Simulation summary

compound	symmetry	system	functional	remark	WF [eV]	experimental value
Ni	-	(0001) film, about 12 Å thick, with Cu for the outermost Ni	r²SCAN	doubtful	4.95	-
Pd3PtTe4	P-3m1, #164	(10-10) facet, 10.8 Å thick layer	GGA-PBEsol	-	4.75	-
PbSi2Ge3	Imm2, #44	(010) facet, 12.2 Å thick layer	AM05	-	4.61	-
CoNiCu	I4mm	(110) surface, 8.7 Å film	GGA-PBEsol	-	4.85	-
IrPt3	P4/mmm, #123	(110) facet, 7.9 Å thick layer	LDA	-	5.95	-
TiSSe	-	substitutional Br on the Se site in a sheet, 8.33% Br substitution	GGA-PBEsol	doubtful	5.26	-
niobium(II) oxide	-	(110)-oriented slab, thickness ≈ 8 Å	GGA-PBEsol	-	3.40	-
B31 nickel monosilicide	-	(001) facet, 11.2 Å thick layer	r²SCAN	-	4.48	NiSi (Pnma): work function 4.84 eV
SnO2	-	(100) film, about 12 Å thick, with S for the outermost O	GGA-PBEsol	doubtful	6.08	-
AgCuIn4	-	(100)-oriented slab, approximately 10 Å thick, with Sn on the outermost In sites	GGA-PBEsol	-	4.33	-
Fe2AlB2	Cmmm, #65	(100) facet, 7.2 Å thick layer	GGA-PBEsol	-	4.93	-
Rh3Te4	C2/m	(001) surface, 17.8 Å film	GGA-PBEsol	-	4.78	-
Nb3WTe6S2	-	two-dimensional structure	r²SCAN	-	5.15	-
LaCuSb2	P4/nmm, #129	(100) facet, 6.6 Å thick layer	r²SCAN	-	4.10	-
Ca2In	Pnma, #62	(010) facet, 10.6 Å thick layer	WC	-	2.20	-
ferroselite (iron diselenide)	-	(100) facet, 4.7 Å thick layer	GGA-PBE	doubtful	4.49	-
HfTiSe2Te2	Pm	sheet, 2 layers	LDA	doubtful	5.24	-
tungsten diphosphide	Cmc21, #36	(010) facet, 5.5 Å thick layer	GGA-PBE	-	5.15	-
Li2IrReO6	R-3, #148	(11-20) facet, 10.3 Å thick layer	LDA	-	5.85	-
HfZrSi2	Pmn21, #31	(100) facet, 7.5 Å thick layer	GGA-PBE	-	3.55	-
Fe2SSe	P4mm, #99	two-dimensional structure, thickness of 3 layers	GGA-PBE	doubtful	4.32	-
YTiGe	P4/nmm, #129	(100) facet, 6.0 Å thick layer	GGA-PBEsol	-	3.64	-
Hf2CSi	Pmn21, #31	(100) facet, 6.4 Å thick layer	GGA-PBE	-	3.84	-
titanium(III) nitride	-	(110) facet, 7.4 Å thick layer	LDA	-	3.48	TiN (Fm-3m): work function 3.75 eV